| Formula | Symmetry | Case | Functional | Result |
|---|---|---|---|---|
| Mn₄SnTe₈ | R3̄m, no. 166 | Sn-119 Moessbauer spectrometry | r²SCAN+rVV10 | Sn isomer shift relative to CaSnO₃ or SnO₂ 3.12 mm/s; electric quadrupole splitting at the tin nucleus 0.23 mm/s; V_zz(Sn) -2.81 ×10²¹ V/m²; (V_xx − V_yy)/V_zz at the Sn site 0.00 |
| BaIn₂GaSn | Imm2, no. 44 | Sn-119 Moessbauer spectrometry | r2SCAN meta-GGA | Sn isomer shift relative to CaSnO₃ or SnO₂ 2.00 mm/s; electric quadrupole splitting at the tin nucleus -0.30 mm/s; V_zz(Sn) 3.39 ×10²¹ V/m²; (V_xx − V_yy)/V_zz at the Sn site 0.73 |
| SrPb₂SnBr₈ | P2/m, no. 10 | Sn-119 Moessbauer spectrometry | r²SCAN+rVV10 | Sn isomer shift relative to CaSnO₃ or SnO₂ 4.21 mm/s; electric quadrupole splitting at the tin nucleus 0.15 mm/s; V_zz(Sn) -1.64 ×10²¹ V/m²; (V_xx − V_yy)/V_zz at the Sn site 0.64 |
| Cu3SnF8 | C222 | 119Sn Mössbauer spectrum | r2SCAN meta-GGA | Sn isomer shift relative to CaSnO₃ or SnO₂ -0.15 mm/s; electric quadrupole splitting at the tin nucleus 0.36 mm/s; V_zz(Sn) -4.37 ×10²¹ V/m²; (V_xx − V_yy)/V_zz at the Sn site 0.21 |
| Bi2ZnSnO6 | P21/c | 119Sn Mössbauer spectrum | r2SCAN meta-GGA | Sn isomer shift relative to CaSnO₃ or SnO₂ 0.21 mm/s; electric quadrupole splitting at the tin nucleus -0.18 mm/s; V_zz(Sn) 2.04 ×10²¹ V/m²; (V_xx − V_yy)/V_zz at the Sn site 0.67 |
| SrSn(PO₄)₂ | P3̄, no. 147 | Sn-119 Moessbauer spectrometry | r2SCAN meta-GGA | Sn isomer shift relative to CaSnO₃ or SnO₂ -0.19 mm/s; electric quadrupole splitting at the tin nucleus 0.37 mm/s; V_zz(Sn) -4.47 ×10²¹ V/m²; (V_xx − V_yy)/V_zz at the Sn site 0.00 |
| ordered PdSn₀.₂₅Ge₀.₇₅ | Pm, no. 6 | Sn-119 Moessbauer spectrometry | r2SCAN meta-GGA | Sn isomer shift relative to CaSnO₃ or SnO₂ 1.91 mm/s; electric quadrupole splitting at the tin nucleus 0.81 mm/s; V_zz(Sn) -9.75 ×10²¹ V/m²; (V_xx − V_yy)/V_zz at the Sn site 0.03 |
| BaAuSn₂As | Cmcm, no. 63 | Sn-119 Moessbauer spectrometry | r²SCAN+rVV10 | Sn isomer shift relative to CaSnO₃ or SnO₂ 2.46 mm/s; electric quadrupole splitting at the tin nucleus -0.46 mm/s; V_zz(Sn) 5.46 ×10²¹ V/m²; (V_xx − V_yy)/V_zz at the Sn site 0.31 |
| ZrPd₇Sn₂ | I4/mmm, no. 139 | Sn-119 Moessbauer spectrometry | r2SCAN meta-GGA | Sn isomer shift relative to CaSnO₃ or SnO₂ 1.75 mm/s; electric quadrupole splitting at the tin nucleus 0.64 mm/s; V_zz(Sn) -7.66 ×10²¹ V/m²; (V_xx − V_yy)/V_zz at the Sn site 0.00 |
| RbSnH3 | Pnma | 119Sn Mössbauer spectrum | r2SCAN meta-GGA | Sn isomer shift relative to CaSnO₃ or SnO₂ 2.14 mm/s; electric quadrupole splitting at the tin nucleus 2.00 mm/s; V_zz(Sn) -24.1 ×10²¹ V/m²; (V_xx − V_yy)/V_zz at the Sn site 0.07 |
| La6NiSn2 | Fm-3m | 119Sn Mössbauer spectrum | r2SCAN meta-GGA | Sn isomer shift relative to CaSnO₃ or SnO₂ 1.79 mm/s; electric quadrupole splitting at the tin nucleus 0.00 mm/s |
| Ca2Au3Al4Sn | P-4m2 | 119Sn Mössbauer spectrum | r2SCAN meta-GGA | Sn isomer shift relative to CaSnO₃ or SnO₂ 1.94 mm/s; electric quadrupole splitting at the tin nucleus 1.23 mm/s; V_zz(Sn) -14.9 ×10²¹ V/m²; (V_xx − V_yy)/V_zz at the Sn site 0.00 |
| ScZnGaSn | Pmmm, no. 47 | Sn-119 Moessbauer spectrometry | r2SCAN meta-GGA | Sn isomer shift relative to CaSnO₃ or SnO₂ 1.97 mm/s; electric quadrupole splitting at the tin nucleus -1.34 mm/s; V_zz(Sn) 16.0 ×10²¹ V/m²; (V_xx − V_yy)/V_zz at the Sn site 0.24 |
| LiTlSnBr₄ | P2₁/m, no. 11 | Sn-119 Moessbauer spectrometry | r²SCAN+rVV10 | Sn isomer shift relative to CaSnO₃ or SnO₂ 4.10 mm/s; electric quadrupole splitting at the tin nucleus -0.71 mm/s; V_zz(Sn) 8.11 ×10²¹ V/m²; (V_xx − V_yy)/V_zz at the Sn site 0.55 |
| Zr₂AlSn | P2₁/m, no. 11 | Sn-119 Moessbauer spectrometry | r2SCAN meta-GGA | Sn isomer shift relative to CaSnO₃ or SnO₂ 1.67 mm/s; electric quadrupole splitting at the tin nucleus 0.22 mm/s; V_zz(Sn) -2.59 ×10²¹ V/m²; (V_xx − V_yy)/V_zz at the Sn site 0.53 |
| Ag₇In₂Sn₂ | C2/m, no. 12 | Sn-119 Moessbauer spectrometry | r2SCAN meta-GGA | Sn isomer shift relative to CaSnO₃ or SnO₂ 2.47 mm/s; electric quadrupole splitting at the tin nucleus 0.63 mm/s; V_zz(Sn) -7.35 ×10²¹ V/m²; (V_xx − V_yy)/V_zz at the Sn site 0.47 |
| SrMg₂InSn | I4mm, no. 107 | Sn-119 Moessbauer spectrometry | r2SCAN meta-GGA | Sn isomer shift relative to CaSnO₃ or SnO₂ 1.86 mm/s; electric quadrupole splitting at the tin nucleus -0.60 mm/s; V_zz(Sn) 7.25 ×10²¹ V/m²; (V_xx − V_yy)/V_zz at the Sn site 0.00 |
| In₅Ga₂Sn₂ | C2/m, no. 12 | Sn-119 Moessbauer spectrometry | r2SCAN meta-GGA | Sn isomer shift relative to CaSnO₃ or SnO₂ 2.68 mm/s; electric quadrupole splitting at the tin nucleus -0.30 mm/s; V_zz(Sn) 3.57 ×10²¹ V/m²; (V_xx − V_yy)/V_zz at the Sn site 0.24 |
| SnSeS | P6₃mc, no. 186 | Sn-119 Moessbauer spectrometry | r²SCAN+rVV10 | Sn isomer shift relative to CaSnO₃ or SnO₂ 1.23 mm/s; electric quadrupole splitting at the tin nucleus -0.05 mm/s; V_zz(Sn) 0.62 ×10²¹ V/m²; (V_xx − V_yy)/V_zz at the Sn site 0.00 |
| USn₂Cl₈ | C2/m, no. 12 | Sn-119 Moessbauer spectrometry | r²SCAN+rVV10 | Sn isomer shift relative to CaSnO₃ or SnO₂ 4.00 mm/s; electric quadrupole splitting at the tin nucleus 0.86 mm/s; V_zz(Sn) -10.3 ×10²¹ V/m²; (V_xx − V_yy)/V_zz at the Sn site 0.18 |
| Y₂Pd₄Ga₃Sn | P4̄m2, no. 115 | Sn-119 Moessbauer spectrometry | r2SCAN meta-GGA | Sn isomer shift relative to CaSnO₃ or SnO₂ 1.62 mm/s; electric quadrupole splitting at the tin nucleus 0.81 mm/s; V_zz(Sn) -9.74 ×10²¹ V/m²; (V_xx − V_yy)/V_zz at the Sn site 0.00 |
| Li₃Cu₄SnO₈ | C2/m, no. 12 | Sn-119 Moessbauer spectrometry | r2SCAN meta-GGA | Sn isomer shift relative to CaSnO₃ or SnO₂ 0.26 mm/s; electric quadrupole splitting at the tin nucleus 0.52 mm/s; V_zz(Sn) -6.15 ×10²¹ V/m²; (V_xx − V_yy)/V_zz at the Sn site 0.35 |
| SrCu2SnSe4 | I222 | 119Sn Mössbauer spectrum | r²SCAN+rVV10 | Sn isomer shift relative to CaSnO₃ or SnO₂ 1.69 mm/s; electric quadrupole splitting at the tin nucleus -0.04 mm/s; V_zz(Sn) 0.43 ×10²¹ V/m²; (V_xx − V_yy)/V_zz at the Sn site 0.30 |
| SrIrSn₂Ge | I4mm, no. 107 | Sn-119 Moessbauer spectrometry | r2SCAN meta-GGA | Sn isomer shift relative to CaSnO₃ or SnO₂ 2.05 mm/s; electric quadrupole splitting at the tin nucleus -2.24 mm/s; V_zz(Sn) 27.0 ×10²¹ V/m²; (V_xx − V_yy)/V_zz at the Sn site 0.12 |
| ordered Hf₁.₅Zr₁.₅Sn | Pmmm, no. 47 | Sn-119 Moessbauer spectrometry | r2SCAN meta-GGA | Sn isomer shift relative to CaSnO₃ or SnO₂ 1.41 mm/s; electric quadrupole splitting at the tin nucleus 0.11 mm/s; V_zz(Sn) -1.17 ×10²¹ V/m²; (V_xx − V_yy)/V_zz at the Sn site 0.93 |
| Rb₃Sn₂I₅Cl₂ | I4/mmm, no. 139 | Sn-119 Moessbauer spectrometry | r²SCAN+rVV10 | Sn isomer shift relative to CaSnO₃ or SnO₂ 3.89 mm/s; electric quadrupole splitting at the tin nucleus 0.10 mm/s; V_zz(Sn) -1.18 ×10²¹ V/m²; (V_xx − V_yy)/V_zz at the Sn site 0.00 |
| Sn₂VI₆ | C2/m, no. 12 | Sn-119 Moessbauer spectrometry | r²SCAN+rVV10 | Sn isomer shift relative to CaSnO₃ or SnO₂ 4.04 mm/s; electric quadrupole splitting at the tin nucleus -0.12 mm/s; V_zz(Sn) 1.39 ×10²¹ V/m²; (V_xx − V_yy)/V_zz at the Sn site 0.48 |
| Sr₂ScSnO₆ | Fm3̄m, no. 225 | Sn-119 Moessbauer spectrometry | r2SCAN meta-GGA | Sn isomer shift relative to CaSnO₃ or SnO₂ 0.01 mm/s; electric quadrupole splitting at the tin nucleus 0.00 mm/s |
| Ca₂Zn₄Ga₃Sn | P4̄m2, no. 115 | Sn-119 Moessbauer spectrometry | r2SCAN meta-GGA | Sn isomer shift relative to CaSnO₃ or SnO₂ 1.99 mm/s; electric quadrupole splitting at the tin nucleus 0.92 mm/s; V_zz(Sn) -11.1 ×10²¹ V/m²; (V_xx − V_yy)/V_zz at the Sn site 0.00 |
| SrPt₂InSn | P2₁/m, no. 11 | Sn-119 Moessbauer spectrometry | r2SCAN meta-GGA | Sn isomer shift relative to CaSnO₃ or SnO₂ 1.68 mm/s; electric quadrupole splitting at the tin nucleus -0.45 mm/s; V_zz(Sn) 4.77 ×10²¹ V/m²; (V_xx − V_yy)/V_zz at the Sn site 0.95 |
| GaSnO2 | R-3m | 119Sn Mössbauer spectrum | r2SCAN meta-GGA | Sn isomer shift relative to CaSnO₃ or SnO₂ 2.70 mm/s; electric quadrupole splitting at the tin nucleus -1.57 mm/s; V_zz(Sn) 18.9 ×10²¹ V/m²; (V_xx − V_yy)/V_zz at the Sn site 0.00 |
| V₁₂AlSn₂Sb | Pmmm, no. 47 | Sn-119 Moessbauer spectrometry | r2SCAN meta-GGA | Sn isomer shift relative to CaSnO₃ or SnO₂ 1.44 mm/s; electric quadrupole splitting at the tin nucleus -0.05 mm/s; V_zz(Sn) 0.55 ×10²¹ V/m²; (V_xx − V_yy)/V_zz at the Sn site 0.32 |